Calculated properties

At the r²SCAN level, a Ga atom (bonded to 4 O; 3.85 Å from the defect) at an O vacancy (charge +2; the missing O was bonded to 1 In, 1 Ga and 2 Zn; nearest metals Zn at 2.1 Å, Zn at 2.3 Å, In at 2.5 Å, Zn at 3.0 Å and Ga at 3.1 Å) in amorphous InGaZnO4 (cooled at 3 K/ps) (remark: not checked against measurements; a learned potential made the glass; includes a lasting rearrangement of the glass; without the cell's charged background, about 0.2 eV higher per unit of positive charge; with the core hole its sign may differ) shows an initial-state gallium 1s core-electron binding energy minus its mean value in the film without defects of -0.40 eV and an initial-state chemical shift of the Ga 1s XPS binding energy from the same atom's defect-free value of -0.06 eV.